Calculated properties

crystal, case, method, remark, "log10 uptake-rate ratio, W(110) over SiO2, at 250 °C (lower bound)", "upper bound on log10 of the uptake-rate ratio, W(110) to SiO2, at 250 °C"
clean (110) surface of tungsten in comparison with amorphous SiO2 bearing 4.1 OH per square nanometer, "initial uptake of WCl5 after the inhibitor acetic acid (100 Pa; a layer with a one-molecule gap in each cell wherever it stays), precursor at 10 Pa", transition-state theory on r2SCAN+rVV10 (no better than guessing on published processes), "this method missed its lab check on sticking probabilities; first steps on ideal surfaces, not a film's selectivity; one patch of a glass that a learned potential made; the limits are for a further step that takes 1 s or no time; the slab has a lower form; this approach missed its lab check on selectivity; uptake on W(110) is rough", -7.0, 5.7